First-principles data

ScZn2NiB (P4/mmm) by SevenNet-0 (machine-learned potential) -> C44 34.98 GPa, Hill-averaged Poisson ratio 0.345, longitudinal sound velocity vl (polycrystalline) 6.200 km s⁻¹, isotropic aggregate VS 3.012 km s⁻¹, Debye temperature ΘD from the average sound velocity 424.5 K
intermetallic Ag2AuZn3 (No. 166) by MACE-MPA-0 (machine-learned potential) -> C44 33.14 GPa, Hill-averaged Poisson ratio 0.341, longitudinal sound velocity vl (polycrystalline) 3.569 km s⁻¹, isotropic aggregate VS 1.752 km s⁻¹, Debye temperature ΘD from the average sound velocity 229.6 K
Ti4AgSiN2 (P-6m2) by PET-OMat-S (machine-learned potential) -> C44 61.48 GPa, Hill-averaged Poisson ratio 0.293, longitudinal sound velocity vl (polycrystalline) 6.598 km s⁻¹, isotropic aggregate VS 3.571 km s⁻¹, Debye temperature ΘD from the average sound velocity 503.5 K
Cd3Hg2Te5 (R3m) by GGA-PBEsol -> C44 12.17 GPa, Hill-averaged Poisson ratio 0.349, longitudinal sound velocity vl (polycrystalline) 3.005 km s⁻¹, isotropic aggregate VS 1.448 km s⁻¹, Debye temperature ΘD from the average sound velocity 149.1 K
HfTi3Si2C6 (P3m1) by GGA-PBEsol -> C44 -2.01 GPa
GeS5SeSn2 (No. 156) by rVV10 -> C44 9.48 GPa, Hill-averaged Poisson ratio 0.283
Al7P5Sb2 (R3m) by GGA-PBEsol -> C44 33.13 GPa, Hill-averaged Poisson ratio 0.283, calculated Vickers hardness (empirical relation) 5.568 GPa, longitudinal sound velocity vl (polycrystalline) 6.302 km s⁻¹, isotropic aggregate VS 3.467 km s⁻¹, Debye temperature ΘD from the average sound velocity 406.3 K
Ba4CoCuAg2N2 (I4/mmm) by SevenNet-l3i5 (machine-learned potential) -> C44 14.18 GPa, Hill-averaged Poisson ratio 0.290, longitudinal sound velocity vl (polycrystalline) 3.377 km s⁻¹, isotropic aggregate VS 1.836 km s⁻¹, Debye temperature ΘD from the average sound velocity 206.0 K